Simulation summary

PBE run on BaSrHf2O6 (Fm-3m) (remark: doubtful: it includes the strain energy of another functional's geometry) finished: E − E(P4/mmm order, 33% unlike pairs) = 4.037 meV/atom
RPBE run on KLaTi2O6 (P4/mmm), P4/mmm order with 67% unlike pairs (remark: doubtful: it includes the strain energy of another functional's geometry) finished: E − E(P4/mmm order, 33% unlike pairs) = 18.55 meV/atom
AM05 run on ScBa2BiO6 (Fm-3m), P4/mmm order with 100% unlike pairs (remark: doubtful: it includes the strain energy of another functional's geometry) finished: E − E(P4/mmm order, 33% unlike pairs) = -56.87 meV/atom
RPBE run on Hf2MnCo (P4/mmm), P4/mmm order with 67% unlike pairs (remark: doubtful: it includes the strain energy of another functional's geometry) finished: E − E(P4/mmm order, 33% unlike pairs) = 19.70 meV/atom